First-principles data

When MnNiAs2O6 (space group R3m) is calculated with rSCAN (remark: doubtful: it includes the strain energy of another functional's geometry), the energy of mixing from MnAsO3 and NiAsO3 in the R3m structure is -87.96 meV/atom.
We ran LDA on the V_Cd× defect in zinc blende cadmium telluride (32 atoms/cell) and found that its mean outward shift of the defect site's first shell of neighbours is -0.321 Å and its largest shift of a host atom is 0.321 Å.
When InGaAlAs3 (space group P1) is calculated with GGA-PBE, the lattice constant a is 4.164 Å, the lattice constant b is 7.217 Å and the lattice constant c is 11.02 Å.
We ran GGA-PBEsol on the Zr_Ta defect (6-fold site) in Ta2NbN3 (space group P-62c) (on 1 of 12 sublattice sites) and found that its density of states within about 0.4 eV of the Fermi level is 0.098 states/eV per atom.
When a (110) slab of AlSb (aluminum antimonide) (space group F-43m) (6.5 Å thin film) is calculated with GGA-PBEsol, the surface energy is 0.66 J/m².
When SiO2 (phase not stated) is measured, the mean surface energy is 0.287 J/m² (surface free energy in vacuo). When a (110) slab of stishovite (silica) (space group P42/mnm) (9.0 Å thin film) is calculated with GGA-PBE, the surface energy is 1.17 J/m².
We ran GGA-PBEsol on the (11-20) surface of La2ScAlO6 (space group R-3) (8.3 Å film) and found that its surface energy is 1.17 J/m².
When the Ru2Cu3Al5(110) surface (space group C2/m) (11.9 Å thin film) is calculated with GGA-PBEsol, the surface energy is 1.93 J/m².
When a two-dimensional crystal of CaCdCl4 (space group C2/m) (2-layer) is calculated with HSE06@PBE, the calculated band gap is 5.31 eV.
We ran GGA-PBEsol on a neutral Lu vacancy (site 1 of 2) in Lu2TaNbO8 (space group P2) (24-atom cell) (remark: doubtful: the moment doesn't fit the electron count, so bands are partly filled on this k-mesh) and found that its calculated widest gap near the Fermi level is 3.563 eV and its calculated gap between filled and empty levels is 0.000 eV.
When ordered Si0.5Ge0.375Sn0.125 (space group P3m1) is calculated with r²SCAN, the density of states within about 0.4 eV of the Fermi level is 0.084 states/eV per atom.
When the F_i× defect in trigonal tellurium (space group P3121) (27-atom simulation cell, with respect to the elemental phases) is calculated with PW91 (remark: doubtful: it includes the strain energy of another functional's geometry), the formation energy is -1.49 eV.
We ran GGA-PBEsol on the (11-20) surface of In2AlNSb2 (space group P3m1) (8.3 Å film) and found that its electron affinity is 4.53 eV.
We ran revPBE on the Ag_Cu defect in MgCu2 (space group Fd-3m) (on 1 of 16 sublattice sites) and found that its density of states within about 0.4 eV of the Fermi level is 0.383 states/eV per atom.
We ran LDA on a two-dimensional crystal of ordered InSe0.5S0.5 (space group R3m) (1L nanosheet) (remark: doubtful) and found that its electron affinity is 4.77 eV.
When Ga5As3Sb2 (space group R3m) is calculated with GGA-PBE, the lattice constant a is 4.201 Å, the lattice constant c is 51.47 Å, the density is 5.173 g/cm³, the mean distance to the nearest neighbour is 2.526 Å and the mean distance from Ga to its 4 nearest neighbours is 2.574 Å.
We ran PET-MAD-S 1.6+D3(BJ) (machine-learned potential) on ordered Sc0.625Al0.25In0.125N (space group Cmm2) and found that its formation energy is -1.74 eV per atom.
When ordered HfTe0.25Se1.5S0.25 (space group P3m1) is calculated with PBE+D3(BJ), the bulk modulus is 34 GPa.
When the (110) surface of Li2PdAl (space group F-43m) (6.5 Å film) is calculated with GGA-PBE, the surface energy is 0.99 J/m².
When a (010) slab of LaBO3 (lanthanum borate) (space group Pnma) (5.1 Å thin film) is calculated with PBE+D3, the electron affinity is 2.26 eV.
We ran PET-OMat-S+D3(BJ) (machine-learned potential) on Tl3Al3P3Sb2As (space group P31m) and found that its shear modulus (Hill average) is 26.01 GPa, its Young's modulus (Hill average) is 67.26 GPa, its highest zone-centre vibration of the computed cell is 403.0 cm⁻¹ and its energy of mixing from TlAlPAs and TlAlPSb in the P3m1 structure is -3.990 meV/atom.
We ran PBE+D4 on Cs2KGaCl6 (space group F-43m) (remark: doubtful) and found that its hole mass (harmonic mean over directions) is 3.323 m_e.
When ordered Sn0.25Si0.25Ge0.5 (space group I212121) is calculated with GGA-PBEsol, the energy of mixing from SiGe3 and Sn3Si in the P-4m2 structure is 19.89 meV/atom.
When the (110) surface of NbP (space group I41md) (7.1 Å film) is calculated with PW91, the work function is 3.99 eV.